First-principles data

crystal & system & theory & remark & result \\
\hline
an interstitial N2 molecule in amorphous Ga-Zn oxide (Ga:Zn = 5:1) & mean over sites beside voids & r2SCAN & a learned potential made the glass; not checked against measurements; a lower hop is often missed; one hop doesn't show how mobile it is & minimum activation energy for a single N₂ diffusion jump in the 0 charge state 1.78 eV \\
a shorted capacitor of polar (Pca21) Hf0.5Zr0.5O2 (111) between Ru(0001) electrodes & 6 cation planes thick, ordered alloy, hcp Ru strained to fit the film, abrupt single-domain model, polarization counted from cubic fluorite, with Hf in place of all the outermost cations at its top interface, polarized toward the top interface & RPBE on r²SCAN+rVV10 geometries & the same calculation in HSE06 missed its lab check & electron Schottky barrier height with polarization pointing away from the interface 1.62 eV; electron Schottky barrier height with polarization pointing toward the interface 1.70 eV; Schottky barrier for holes Φ_Bp (P away from the contact) 2.50 eV; depth of the valence-band maximum below the electrode Fermi level (P toward the interface) 2.42 eV \\